Formula; Space group; System; Functional; Result
Ga3NbZr4; I4/mmm; -; MACE-MPA-0 (machine-learned potential); lowest zone-center optical phonon frequency (negative if imaginary) 81.44 cm^-1
CdGaIr2; Fm-3m; -; r2SCAN meta-GGA; lowest zone-center optical phonon frequency (negative if imaginary) 125.3 cm^-1
BMg2Pt4; Cmmm; -; PET-OMAD-S (machine-learned potential); lowest zone-center optical phonon frequency (negative if imaginary) -33.06 cm^-1
CrPt2; Cmcm; -; SevenNet-0 (machine-learned potential); lowest zone-center optical phonon frequency (negative if imaginary) 70.54 cm^-1
Mg7Se5Te2; R3m; -; PET-OMAD-S (machine-learned potential); lowest zone-center optical phonon frequency (negative if imaginary) 20.08 cm^-1
AgCr4Te8Zn; F-43m; -; PET-OMat-S (machine-learned potential); lowest zone-center optical phonon frequency (negative if imaginary) 62.04 cm^-1
Ge3Pd2; P6_3/mmc; -; DFT (PBEsol); lowest zone-center optical phonon frequency (negative if imaginary) 38.66 cm^-1
Si; C2/m; +1.2% biaxial strain in the (010) plane; PET-MAD-S 1.6 (machine-learned potential); lowest zone-center optical phonon frequency (negative if imaginary) 124.9 cm^-1
Cu2Ga4VZr; P4mm; -; PET-OMat-S (machine-learned potential); lowest zone-center optical phonon frequency (negative if imaginary) 73.32 cm^-1
In3Ni12Sn; P4/mmm; -; SevenNet-l3i5 (machine-learned potential); lowest zone-center optical phonon frequency (negative if imaginary) 59.71 cm^-1
AuBr2Cs; P4/nmm; -; PBEsol+D3(BJ); lowest zone-center optical phonon frequency (negative if imaginary) 19.96 cm^-1
LiIrS2; P-3m1; -; DFT (PBEsol); "lowest zone-center optical phonon frequency (negative if imaginary) 174.4 cm^-1; orientationally averaged electronic relative permittivity εr,∞ 12.20; polarization-averaged long-wavelength refractive index 3.492"